First-principles data

* Br12GePu7 [No. 148]: r2SCAN+U site moments (Ge) -0.18 μB
* Ni15PtZn4 [No. 123]: r²SCAN site moments (Pt) 0.36 μB
* Pt6Rh2V [No. 12]: r²SCAN site moments (V) -0.81 μB, site moments (Rh) 0.58 μB
* Ce3LiPa3S8 [No. 166]: r²SCAN site moments (Ce) 0.96 μB, site moments (Pa) 0.90 μB
* CrMoO6Sn [No. 102]: r2SCAN+U site moments (Cr) 2.43 μB, site moments (Mo) 0.64 μB
* BaMgIrGa2 [P4/mmm]: r²SCAN site moments (Ba) 0.08 μB, site moments (Ir) 0.11 μB
* PuTi2O6 [C2/m]: r²SCAN site moments (Pu) 3.58 μB
* Ag2MnPd9 [No. 123]: r²SCAN site moments (Mn) 4.18 μB
* Rh6Ti5Zr [No. 65]: r²SCAN site moments (Zr) 0.11 μB
* IrNiRhV [No. 47]: r²SCAN site moments (V) -0.38 μB, site moments (Ni) 0.53 μB, site moments (Rh) 0.32 μB, site moments (Ir) 0.25 μB
* Br2CeCl [No. 11]: r2SCAN+U site moments (Ce) 0.99 μB
* C28H22CuF12N8OP2 [No. 5]: r2SCAN+rVV10 site moments (Cu) 0.63 μB
* CaRh3O4 [Pm-3n]: r²SCAN site moments (Rh) 0.22 μB, site moments (O) 0.07 μB
* Mg2MnN4Ta [No. 10]: r²SCAN site moments (Mn) 3.27 μB, site moments (Ta) 0.03 μB
* Cu3Se4W [No. 215]: r²SCAN site moments (Cu) 0.04 μB, site moments (W) 0.50 μB
* MnN2F2 [C2/m]: r2SCAN+rVV10 site moments (Mn) 4.27 μB, site moments (F) 0.09 μB